DFT results

B2 Zr1 (space group P6/mmm), La diffusion by exchange with a vacancy, at a Zr lattice site with a paired Zr vacancy, rich limits bounded by the pure elements or by spontaneously forming vacancies, no competing compounds included by RPBE on r2SCAN geometries (remark: the same calculation in r2SCAN missed its lab check; may not be converged with the cell's size; diffusion in real samples may be far faster) → activation energy of diffusion with equilibrium vacancies (Zr-rich) 10.64 eV, activation energy of diffusion with equilibrium vacancies (B-rich) 7.65 eV